Computed values

1. delta-Al3Ni2, (0001) facet, thickness t = 14.7 Å: PW91 work function 4.13 eV
2. WGeSi, (001) film, about 12 Å thick ({110} on the underlying tetragonal axes), with Pt for the outermost Ge: r²SCAN work function 5.08 eV
3. rhombohedral Ga2TeSe [R-3m, no. 166], (11-20) facet, thickness t = 5.9 Å: GGA-PBEsol work function 4.65 eV
4. rhombohedral Y2CO [R-3m, no. 166], (10-10) facet, thickness t = 4.0 Å: r²SCAN work function 3.23 eV
5. L11 CoPt [R-3m, no. 166], (11-20) facet, thickness t = 5.4 Å: GGA-PBE work function 4.86 eV
6. hexagonal ZrWC2 [P-6m2, no. 187], (11-20) facet, thickness t = 7.6 Å: GGA-PBEsol work function 3.45 eV
7. monoclinic VSnSe4 [P2/m, no. 10], 2D slab, 2L: r2SCAN+D3(BJ) work function 5.87 eV
8. HfWC, thin film exposing the (11-20) face, ~8 Å thick, outermost Hf replaced by Zr: GGA-PBEsol work function 3.38 eV